According to r²SCAN+rVV10//rev-vdW-DF2, the elementary step CH$_{3}$CH$_{2}$I* → C$_{2}$H$_{5}$* + I* on F-covered Rh(111) with 9.9 preadsorbed F atoms per nm² (1.01 nm² of surface per periodic cell) (remark: not checked against measurements; the slab's lower magnetic state isn't used) has a reaction energy at infinite separation of the adsorbed species of -0.66 eV.
According to transition-state theory on HSE06-D3(BJ)//r²SCAN+rVV10 with a ωB97M-V cluster correction, the reaction O-Sn(OMe)3* + NH3 → O-Sn(NH2)(OMe)2* + MeOH (co-reactant's ligand exchange; following O-H* + Sn(OMe)4 → O-Sn(OMe)3* + MeOH; the grafted Sn is bonded to one O and one OH of the surface) on low-cristobalite SiO$_{2}$(101) carrying 4.9 single (Q³) SiOH groups per 100 Å² (calculated in a cell of 1.63 square nanometers) (remark: r2SCAN+rVV10 missed its lab check on barriers; the products lie above the transition state) has a log_10 r for barrier crossing from the gas phase (r in s⁻¹ per unoccupied site, p = 1 Torr, T = 300 °C) of 4.7, a log_10 r for barrier crossing from the gas phase (r in s⁻¹ per unoccupied site, p = 1 Torr, T = 400 °C) of 4.3, a log10 k for the surface reaction of the adsorbed reactant (k in s⁻¹, 100 °C) of 4.1, a log10 k for the surface reaction of the adsorbed reactant (k in s⁻¹, 200 °C) of 6.0, a log10 k for the surface reaction of the adsorbed reactant (k in s⁻¹, 300 °C) of 7.2 and a log10 k for the surface reaction of the adsorbed reactant (k in s⁻¹, 400 °C) of 8.1.